Within rVV10, C18H4F4N4Se4 (P-1) is found to have a calculated E_gap of 1.2 eV. BaPbTeO6 (P312, no. 149) was studied in DD-PBE0, where its calculated E_gap equals 4.1 eV.